Computed values

When the aqueous cleavage of the Ti-N bond of Ti(NH2)3-NHTi(NH2)3 (a cluster model of a nitrogen-rich nitride of Ti) by H2O2 (keeping its O-O bond) (3 further explicit waters, etchant at 1 mol/L, a path on which the metal first binds the new group) is calculated with PBE0-D3(BJ)/SMD//B3LYP-D4 (remark: this method missed its lab check; includes the metal's uptake of water; the metal may hold too few waters; forms with a further bridge, which can be much lower, were left out), the G(reactant complex) − G(separated reactants) at 25 °C is -332.0 kJ/mol, the free energy of intermediate 1 (bond not yet cleaved, new ligand other than water bound to the metal) at 25 °C with respect to the separated reactants is -351.8 kJ/mol, the free energy of the hydrogen-transfer transition state TS2 with respect to the isolated reactants at 25 °C is -355.5 kJ/mol, the ΔG(IM2) relative to isolated reactants (bond unbroken, new metal-bound group other than H₂O, T = 25 °C) is -384.3 kJ/mol, the ΔG(separated reactants → Ti-N cleavage TS3) at 25 °C is -342.2 kJ/mol and the ΔGPC relative to isolated reactants (T = 25 °C) is -448.9 kJ/mol.
We ran PBE0-D3(BJ)/SMD//B3LYP-D4 on the aqueous cleavage of the Si-O bond of SiF2-O in the ring SiF2O(SiH2O)2 (a cluster model of strained SiO2) by water (associative reaction in pure water with 3 more waters included explicitly) (remark: this method missed its lab check) and found that its G(reactant complex) − G(separated reactants) at 25 °C is 19.9 kJ/mol, its ΔG‡(TS1) vs. separated reactants (Si–O formation, 25 °C) is 40.0 kJ/mol, its relative Gibbs energy of intermediate 1 (adduct, 25 °C, separated reactants = 0) is 32.7 kJ/mol, its free energy of the hydrogen-transfer transition state TS2 with respect to the isolated reactants at 25 °C is 29.3 kJ/mol, its G_rel of intermediate 2 (adduct, 25 °C, reference: reactants at infinite separation) is 27.4 kJ/mol and its G(TS3, Si-O breaking + H transfer) − G(separated reactants) at 25 °C is 32.5 kJ/mol.